Crystal; Symmetry; System; Functional; Remark; Result
SnPTe3; R-3, #148; -; r²SCAN+D3(BJ); doubtful: it includes the strain energy of another functional's geometry; formation energy 0.1 eV/atom
Ir2ZnAl; Fm-3m; -; DFT (PBEsol); -; volume 13 Å³/atom
Sn4CuLiTiHf; Pmm2, #25; -; r2SCAN meta-GGA; -; "reflectance at 589 nm 54.29 %; refractive index at 589 nm 3.489; extinction coefficient at 589 nm 3.222; refractive index at 193 nm 1.035; extinction coefficient at 193 nm 2.570"
K2Mg2SbBi; P4mm; -; DFT-LDA; -; "shear modulus (Hill average) 15.87 GPa; Young's modulus (Hill average) 39.79 GPa; elastic constant C11 60.35 GPa; elastic constant C12 9.47 GPa; elastic constant C13 15.62 GPa"
Mo4Ta3; I4mm, #107; -; r²SCAN-L; -; density of states within about 0.2 eV of the Fermi level 0.577 states/eV per atom
Mo2TaB2; P4/mbm, #127; +1.6% biaxial strain in the (001) plane; r2SCAN meta-GGA; -; strain normal to the (001) plane -0.948 %
ZnYPTe; R-3m, #166; -; rev-vdW-DF2; -; volume 25 Å³/atom
NiMo2; I4/mcm, #140; +1.6% biaxial strain in the (001) plane, other dimensions held; DFT (PBEsol); -; "density of states within about 0.2 eV of the Fermi level 1.085 states/eV per atom; energy relative to the unstrained cell 12.65 meV/atom; mean in-plane stress, positive in tension 9.221 GPa"
blue gold (In2Au); -; +3% biaxial strain in the (110) plane, other dimensions held; HSE06 hybrid DFT; doubtful; energy relative to the unstrained cell 13.04 meV/atom
CsGeBiCl6; P312, #149; -; DFT (PBEsol); -; "elastic constant C33 12.85 GPa; elastic constant C44 5.55 GPa; Poisson's ratio (Hill average) 0.370; longitudinal speed of sound in a polycrystal 2.362 km/s; transverse speed of sound in a polycrystal 1.074 km/s; elastic Debye temperature 109.6 K"
V4Ti3Nb2; P-3m1, #164; +2% biaxial strain in the (0001) plane; DFT (PBEsol); -; volume 15 Å³/atom
NiCo4RhCu2; P4/mmm, #123; -; r2SCAN meta-GGA; -; "elastic constant C44 107.6 GPa; largest spin moment on one atom 2.045 μB; orbital moment of the most magnetic element 0.090 μB"